First-principles data

formula  symmetry  functional  shear modulus (Hill average) [GPa]  Young's modulus (Hill average) [GPa]  Poisson's ratio (Hill average)  longitudinal speed of sound in a polycrystal [km/s]  transverse speed of sound in a polycrystal [km/s]  elastic Debye temperature [K]
monoclinic SrZn₂PbTeSe₃  Pm  PET-OMAD-S (machine-learned potential)  18.71  48.83  0.305  3.374  1.786  195.8